First-principles data

Q: What does DFT-r2SCAN give for (0001) cleavage with Ta replacing Ru atoms at the fracture plane in Ru in P63/mmc, No. 194 (Ta areal density 7.9 nm⁻², i.e. 1 per 2 in-plane primitive cells, uncharged cell, interlayer spacing 2.13 Å at the cut) (remark: not checked against measurements)?
A: The W_sep(with Ta) − W_sep(pure) per Ta atom for rigid cleavage is -0.09 eV, the ideal cleavage strength (rigid separation) is 38.1 GPa and the change in peak cohesive stress (σ_max − σ_max,pure)/σ_max,pure is -3.8 %.